Computed values

At the r2SCAN+rVV10 level, a substrate-free ZrO2 film 7 cation layers thick, cut parallel to the (100) plane of the tetragonal P42/nmc crystal (indexed on a 3.6 × 3.6 × 5.2 Å cell, bare) (remark: not checked against measurements) shows a mean cation–anion bond length in cation layer 1 (numbered from the surface, average of the two faces) of 2.119 Å, a mean cation–anion bond length in cation layer 2 (numbered from the surface, average of the two faces) of 2.157 Å, a mean cation–anion bond length in cation layer 3 (numbered from the surface, average of the two faces) of 2.119 Å and a mean cation–anion bond length in cation layer 4 (numbered from the surface, average of the two faces) of 2.179 Å.
According to r2SCAN+rVV10//rev-vdW-DF2, a (110)-oriented surface of CuAl in No. 12 (outer planes as cut: Al/Cu/Al/Al at depths of 0.0/0.4/0.8/1.3 Å, axes: 12.1 × 4.1 × 6.9 Å) (remark: not checked against measurements; the surface reconstructs far from this termination) has a surface energy σ (at mid-range chemical potentials) of 1.79 J m-2.